DFT results

| Compound | Symmetry | Case | Method | Remark | Result | lab value |
|---|---|---|---|---|---|---|
| TaWS2Se2 | P3m1 | neutral W-on-Se antisite (next to 3 W), 24-atom cell, from the pure elements | rVV10 | - | formation energy 5.02 eV | - |
| SrAu2O4 | #88 | Ba(Sr) defect, on 1 of 4 sublattice sites | HSE06@PBE | - | calculated largest spacing between adjacent energy levels near the Fermi level 3.076 eV; calculated gap between the highest occupied and lowest unoccupied levels 3.076 eV | - |
| zinc-blende cadmium selenide | - | Ag(Cd) defect, on 1 of 16 sublattice sites | DFT (PBEsol) | - | calculated gap between the highest occupied and lowest unoccupied levels 0.000 eV | - |
| (11-20)-oriented ordered In0.5Ga0.5P0.75As0.25 surface | #160 | film 8.2 angstroms in thickness | PET-OMAD-S (machine-learned potential) | - | γ_surf 0.63 J m-2 | - |
| SnPtS4 | #10 | two-dimensional crystal, number of layers: 2 | HSE06@PBE | - | E_vac − E_VBM 6.67 eV | - |
| Co (cobalt) | #225 | (111) slab, film 8.0 angstroms in thickness | DFT (PBEsol) | - | work function Φ 5.17 eV | Co (fcc, Fm-3m): work function 5 eV |
| ScVSi2S2 | #99 | - | DFT (r2SCAN) | - | electronic density of states near the Fermi level (within about 0.4 eV) 0.399 states/eV per atom | - |
| ordered In0.25Ga0.75Te0.375Se0.625 | #156 | Sn(Ga) defect (site 1 of 6), Sn doping level: 5.56% | PBE+rVV10L | doubtful | net spin magnetic moment per cell 0.334 μB; maximum local spin moment 0.046 μB | - |
| (100)-oriented epsilon-Au3In surface | - | film 9.4 angstroms in thickness | DFT (PBEsol) | - | electronic density of states near the Fermi level (within about 0.2 eV) 0.400 states/eV per atom | - |
| La4N3H2F | #10 | - | DFT (PBEsol) | - | calculated density 6.141 g/cm³; average nearest-neighbor distance 2.433 angstrom; lattice parameter a 6.065 angstrom; length of lattice vector b 3.959 angstrom; c 6.970 angstrom; conventional unit cell angle β 91.64 degrees | - |
| (11-20)-oriented PbSiGe2 surface | #160 | film 6.3 angstroms in thickness | DFT (LDA) | - | work function Φ 4.74 eV | - |
| Rb3Bi | P63/mmc | (0001) surface, 5.8 Å film | optB86b-vdW | doubtful: it includes the strain energy of another functional's geometry | γ_surf 0.22 J m-2 | - |
| (10-10)-oriented Ga5AlN6 surface | #157 | film 14.3 angstroms in thickness | HSE06@PBE | - | electron affinity (EA) 3.40 eV | - |
| LiNbO3-type manganese metastannate | - | - | hybrid DFT (HSE06) | - | maximum local spin moment 4.121 μB | - |
| (100)-oriented ordered Zr0.5Hf0.5O2 surface | #119 | film 4.0 angstroms in thickness | revPBE | doubtful: it includes the strain energy of another functional's geometry | γ_surf 0.71 J m-2 | - |
| (110)-oriented chalcopyrite copper aluminum sulfide surface | - | film 7.6 angstroms in thickness | PW91+U | - | electron affinity (EA) 3.80 eV | - |
| C | Fd-3m | (110) surface, 8.8 Å film, hydrogen-capped | DFT (PBEsol) | doubtful: it includes the strain energy of another functional's geometry | surface energy γ relative to the bulk crystal and gas-phase H2 -0.804 J m-2 | - |
| HfSSe | #187 | S(i) (q = 0) defect, cell size N_atoms = 24 | PBE+D3(BJ) | - | maximum host-atom displacement Δr_max 0.889 angstrom | - |
| SnTeSe | - | two-dimensional crystal | DFT (PBEsol) | doubtful: it includes the strain energy of another functional's geometry | mixing energy relative to isostructural SnTe2 and SnSe2 sheets 10.54 meV atom⁻¹ | - |
| γ′-NbCo3 | - | - | DFT (PBE) | - | electronic density of states near the Fermi level (within about 0.4 eV) 1.008 states/eV per atom | - |
| (001)-oriented W2MoSi6 surface | #21 | film 6.6 angstroms in thickness | DFT (LDA) | doubtful: it includes the strain energy of another functional's geometry | γ_surf 2.40 J m-2 | - |
| zinc-blende AlP | F-43m | neutral P vacancy, 54-atom cell | DFT (r2SCAN) | - | net spin magnetic moment per cell 1 μB; maximum local spin moment 0.054 μB | - |
| ordered Sn1.5Ge1.5N4 | #174 | - | MACE-MPA-0 (machine-learned potential) | - | incompressibility 121 GPa | - |
| PtSSe | #156 | Al(Pt) defect (next to 6 Se), on 1 of 8 sublattice sites | vdW-DF-cx | doubtful: it includes the strain energy of another functional's geometry | ΔE_sub -0.93 eV | - |